Simulation summary

## β-Si3N4(0001) with 6.0 OH and 6.0 NH per nm², surface Si atom (bonded to O and 2 N, and to O of the adsorbate; 1.1 Å below the adsorbate-free surface's top heavy atom) beside adsorbed atomic O, coverage 0.67 per nm²
r²SCAN ΔSCF on r²SCAN+rVV10 geometries results
remark: its lab check passed, but had no case like this; the surface is metastable, as it has a lower form; a bond of the surface opens
binding energy E_b of the silicon 2p3/2 level with respect to the vacuum level of the surface without adsorbates (calibrated to one measured line): 107.95 eV
Si 2p3/2 binding energy shift relative to the substrate peak: 0.86 eV
Si 2p3/2 XPS shift due to initial-state effects, measured from the substrate's own peak: 0.47 eV
relaxation contribution to the Si 2p3/2 chemical shift with respect to the substrate peak: 0.39 eV

## pristine p(2×2)-reconstructed Si(100) with buckled dimers, surface Si atom (bonded to 3 Si, and to N of the adsorbate; 0.4 Å below the adsorbate-free surface's top heavy atom; one of 2 alike) beside intact adsorbed Zr(NEtMe)4, 0.42 nm⁻² coverage
r²SCAN ΔSCF on r²SCAN+rVV10 geometries results
remark: its lab check passed, but had no case like this; partly dissociated, with a bond stretched by over 18%
binding energy E_b of the silicon 2p3/2 level with respect to the vacuum level of the surface without adsorbates (calibrated to one measured line): 104.68 eV
Si 2p3/2 binding energy shift relative to the substrate peak: 0.44 eV
Si 2p3/2 XPS shift due to initial-state effects, measured from the substrate's own peak: 0.29 eV
relaxation contribution to the Si 2p3/2 chemical shift with respect to the substrate peak: 0.15 eV